Calculated properties

| Compound | Space group | Case | Theory | Result |
|---|---|---|---|---|
| tetragonal RuNiYGe₂ | I4̄m2 | 99Ru Mössbauer spectroscopy | DFT-r2SCAN | isomer shift at Ru nuclei with respect to a metallic Ru absorber -0.40 mm/s; Ru quadrupole coupling constant -0.32 mm/s; electric field gradient (EFG) V_zz at ruthenium nuclei -4.14 ×10²¹ V/m²; asymmetry parameter of the electric field gradient at Ru 0.00 |
| trigonal RuHfCaO₆ | P3̄1c | 99Ru Mössbauer spectroscopy | DFT-r2SCAN | isomer shift at Ru nuclei with respect to a metallic Ru absorber 0.27 mm/s; Ru quadrupole coupling constant 0.25 mm/s; electric field gradient (EFG) V_zz at ruthenium nuclei 3.28 ×10²¹ V/m²; asymmetry parameter of the electric field gradient at Ru 0.00 |
| orthorhombic RuScSi₂ | Pnma | 99Ru Mössbauer spectroscopy | DFT-r2SCAN | isomer shift at Ru nuclei with respect to a metallic Ru absorber -0.29 mm/s; Ru quadrupole coupling constant -0.31 mm/s; electric field gradient (EFG) V_zz at ruthenium nuclei -4.03 ×10²¹ V/m²; asymmetry parameter of the electric field gradient at Ru 0.10 |
| orthorhombic AlRu₂LaC | Cmcm | 99Ru Mössbauer spectroscopy | DFT-r2SCAN | isomer shift at Ru nuclei with respect to a metallic Ru absorber -0.07 mm/s; Ru quadrupole coupling constant 0.24 mm/s; electric field gradient (EFG) V_zz at ruthenium nuclei 3.10 ×10²¹ V/m²; asymmetry parameter of the electric field gradient at Ru 0.84 |
| orthorhombic RuVB₂ | Pmc2₁ | 99Ru Mössbauer spectroscopy | DFT-r2SCAN | isomer shift at Ru nuclei with respect to a metallic Ru absorber -0.29 mm/s; Ru quadrupole coupling constant 0.50 mm/s; electric field gradient (EFG) V_zz at ruthenium nuclei 6.50 ×10²¹ V/m²; asymmetry parameter of the electric field gradient at Ru 0.90 |
| orthorhombic RhRu₂YB₂ | Cmmm | 99Ru Mössbauer spectroscopy | DFT-r2SCAN | isomer shift at Ru nuclei with respect to a metallic Ru absorber -0.19 mm/s; Ru quadrupole coupling constant 0.41 mm/s; electric field gradient (EFG) V_zz at ruthenium nuclei 5.28 ×10²¹ V/m²; asymmetry parameter of the electric field gradient at Ru 0.85 |
| cubic AlGaRuCo | F4̄3m | 99Ru Mössbauer spectroscopy | DFT-r2SCAN | isomer shift at Ru nuclei with respect to a metallic Ru absorber -0.39 mm/s; Ru quadrupole coupling constant -0.01 mm/s; electric field gradient (EFG) V_zz at ruthenium nuclei -0.187 ×10²¹ V/m²; asymmetry parameter of the electric field gradient at Ru 0.00 |
| tetragonal Pt₄Pd₃Ru | I4/mmm | 99Ru Mössbauer spectroscopy | DFT-r2SCAN | isomer shift at Ru nuclei with respect to a metallic Ru absorber -0.33 mm/s; Ru quadrupole coupling constant 0.08 mm/s; electric field gradient (EFG) V_zz at ruthenium nuclei 1.01 ×10²¹ V/m²; asymmetry parameter of the electric field gradient at Ru 0.61 |
| orthorhombic RuNiY₃ | Pmmn | 99Ru Mössbauer spectroscopy | DFT-r2SCAN | isomer shift at Ru nuclei with respect to a metallic Ru absorber 0.15 mm/s; Ru quadrupole coupling constant 0.48 mm/s; electric field gradient (EFG) V_zz at ruthenium nuclei 6.21 ×10²¹ V/m²; asymmetry parameter of the electric field gradient at Ru 0.47 |
| V6RuRh5 | P2/m | 99Ru Mössbauer spectrum | DFT-r2SCAN | isomer shift at Ru nuclei with respect to a metallic Ru absorber 0.19 mm/s; Ru quadrupole coupling constant -0.21 mm/s; electric field gradient (EFG) V_zz at ruthenium nuclei -2.66 ×10²¹ V/m²; asymmetry parameter of the electric field gradient at Ru 0.88 |
| orthorhombic RuHfP | Pnma | 99Ru Mössbauer spectroscopy | DFT-r2SCAN | isomer shift at Ru nuclei with respect to a metallic Ru absorber -0.39 mm/s; Ru quadrupole coupling constant 0.34 mm/s; electric field gradient (EFG) V_zz at ruthenium nuclei 4.34 ×10²¹ V/m²; asymmetry parameter of the electric field gradient at Ru 0.09 |
| orthorhombic RuGd₂B₆ | Pbam | 99Ru Mössbauer spectroscopy | DFT-r2SCAN | isomer shift at Ru nuclei with respect to a metallic Ru absorber -0.25 mm/s; Ru quadrupole coupling constant -0.22 mm/s; electric field gradient (EFG) V_zz at ruthenium nuclei -2.88 ×10²¹ V/m²; asymmetry parameter of the electric field gradient at Ru 0.37 |
| orthorhombic Ru₂Sr₂GeN | Immm | 99Ru Mössbauer spectroscopy | DFT-r2SCAN | isomer shift at Ru nuclei with respect to a metallic Ru absorber -0.15 mm/s; Ru quadrupole coupling constant -1.12 mm/s; electric field gradient (EFG) V_zz at ruthenium nuclei -14.5 ×10²¹ V/m²; asymmetry parameter of the electric field gradient at Ru 0.50 |
| Ba2Ru4Ge3As | Amm2 | 99Ru Mössbauer spectrum | DFT-r2SCAN | isomer shift at Ru nuclei with respect to a metallic Ru absorber -0.52 mm/s; Ru quadrupole coupling constant 0.43 mm/s; electric field gradient (EFG) V_zz at ruthenium nuclei 5.56 ×10²¹ V/m²; asymmetry parameter of the electric field gradient at Ru 0.02 |
| monoclinic RuMn₄Cr | C2 | 99Ru Mössbauer spectroscopy | DFT-r2SCAN | isomer shift at Ru nuclei with respect to a metallic Ru absorber -0.28 mm/s; Ru quadrupole coupling constant 0.29 mm/s; electric field gradient (EFG) V_zz at ruthenium nuclei 3.73 ×10²¹ V/m²; asymmetry parameter of the electric field gradient at Ru 0.50 |
| monoclinic RuAg₃Br₇ | Cm | 99Ru Mössbauer spectroscopy | r2SCAN+rVV10 | isomer shift at Ru nuclei with respect to a metallic Ru absorber -0.54 mm/s; Ru quadrupole coupling constant 1.22 mm/s; electric field gradient (EFG) V_zz at ruthenium nuclei 15.8 ×10²¹ V/m²; asymmetry parameter of the electric field gradient at Ru 0.03 |
| tetragonal AuRuBaP | P4/nmm | 99Ru Mössbauer spectroscopy | DFT-r2SCAN | isomer shift at Ru nuclei with respect to a metallic Ru absorber -0.38 mm/s; Ru quadrupole coupling constant 0.48 mm/s; electric field gradient (EFG) V_zz at ruthenium nuclei 6.22 ×10²¹ V/m²; asymmetry parameter of the electric field gradient at Ru 0.00 |
| rhombohedral RuV₃Zr₂ | R3̄m | 99Ru Mössbauer spectroscopy | DFT-r2SCAN | isomer shift at Ru nuclei with respect to a metallic Ru absorber 0.34 mm/s; Ru quadrupole coupling constant 0.44 mm/s; electric field gradient (EFG) V_zz at ruthenium nuclei 5.64 ×10²¹ V/m²; asymmetry parameter of the electric field gradient at Ru 0.03 |
| NbMnRuAl | F-43m | 99Ru Mössbauer spectrum | DFT-r2SCAN | isomer shift at Ru nuclei with respect to a metallic Ru absorber -0.10 mm/s; Ru quadrupole coupling constant 0.10 mm/s; electric field gradient (EFG) V_zz at ruthenium nuclei 1.31 ×10²¹ V/m²; asymmetry parameter of the electric field gradient at Ru 0.00 |
| Mg2Ru2In | Cmmm | 99Ru Mössbauer spectrum | DFT-r2SCAN | isomer shift at Ru nuclei with respect to a metallic Ru absorber -0.18 mm/s; Ru quadrupole coupling constant 0.27 mm/s; electric field gradient (EFG) V_zz at ruthenium nuclei 3.43 ×10²¹ V/m²; asymmetry parameter of the electric field gradient at Ru 0.81 |
| tetragonal RuCr₄ | I4/m | 99Ru Mössbauer spectroscopy | DFT-r2SCAN | isomer shift at Ru nuclei with respect to a metallic Ru absorber 0.02 mm/s; Ru quadrupole coupling constant 0.31 mm/s; electric field gradient (EFG) V_zz at ruthenium nuclei 4.04 ×10²¹ V/m²; asymmetry parameter of the electric field gradient at Ru 0.00 |
| tetragonal RuRb₅O₄ | P4/nmm | 99Ru Mössbauer spectroscopy | r2SCAN+rVV10 | isomer shift at Ru nuclei with respect to a metallic Ru absorber 0.29 mm/s |
| tetragonal Ru₄DyB₄ | I4₁/acd | 99Ru Mössbauer spectroscopy | DFT-r2SCAN | isomer shift at Ru nuclei with respect to a metallic Ru absorber -0.22 mm/s; Ru quadrupole coupling constant -0.44 mm/s; electric field gradient (EFG) V_zz at ruthenium nuclei -5.67 ×10²¹ V/m²; asymmetry parameter of the electric field gradient at Ru 0.87 |
| LaRuSn3 | Pm-3n | 99Ru Mössbauer spectrum | DFT-r2SCAN | isomer shift at Ru nuclei with respect to a metallic Ru absorber -0.61 mm/s; Ru quadrupole coupling constant 0.53 mm/s; electric field gradient (EFG) V_zz at ruthenium nuclei 6.83 ×10²¹ V/m²; asymmetry parameter of the electric field gradient at Ru 0.00 |